Simulation summary

| Crystal | Symmetry | System | Functional | Result |
|---|---|---|---|---|
| cotunnite HfO<sub>2</sub> | Pnma | -3% isotropic strain within the (001) plane | PBEsol | strain-induced change in total energy 28.05 meV/atom; average in-plane stress (σ<sub>xx</sub> + σ<sub>yy</sub>)/2 (tensile > 0) -15.92 GPa |
| SrPdFeAs<sub>2</sub> | F222 | +2.4% [001] uniaxial strain | PET-OMat-S (machine-learned potential) | strain-induced change in total energy 0.514 meV/atom; σ<sub>uniaxial</sub> (tensile > 0) 0.335 GPa |
| HfRu3C | Pm-3m | +0.8% biaxial strain in the (110) plane | SevenNet-l3i5 (machine-learned potential) | strain-induced change in total energy 1.729 meV/atom; average in-plane stress (σ<sub>xx</sub> + σ<sub>yy</sub>)/2 (tensile > 0) 2.539 GPa |
| RbPbCl<sub>3</sub> | R-3 | +1.6% isotropic strain within the (11-20) plane | PBEsol | strain-induced change in total energy 0.792 meV/atom; average in-plane stress (σ<sub>xx</sub> + σ<sub>yy</sub>)/2 (tensile > 0) 0.227 GPa |
| Cd<sub>2</sub>SeTe | P-4m2 | +1% [100] uniaxial strain | CHGNet 0.3.0+D3(BJ) (machine-learned potential) | strain-induced change in total energy 0.115 meV/atom; σ<sub>uniaxial</sub> (tensile > 0) 0.083 GPa |
| HgZn<sub>4</sub>S<sub>2</sub>Se<sub>3</sub> | R3m | (10-10)-plane biaxial strain: -2.4%, cell clamped out of plane | Stillinger-Weber (force field) | strain-induced change in total energy 14.36 meV/atom; average in-plane stress (σ<sub>xx</sub> + σ<sub>yy</sub>)/2 (tensile > 0) -4.536 GPa |
| Sn<sub>2</sub>PtS<sub>6</sub> | C2/m | -1.5% isotropic strain within the (001) plane | PET-OMat-S+D3(BJ) (machine-learned potential) | strain-induced change in total energy 2.587 meV/atom; average in-plane stress (σ<sub>xx</sub> + σ<sub>yy</sub>)/2 (tensile > 0) -1.388 GPa |
| Sc<sub>3</sub>Ni<sub>2</sub>Ag | P4/mmm | +1.2% isotropic strain within the (100) plane | PET-OMAD-S (machine-learned potential) | strain-induced change in total energy 2.078 meV/atom; average in-plane stress (σ<sub>xx</sub> + σ<sub>yy</sub>)/2 (tensile > 0) 1.698 GPa |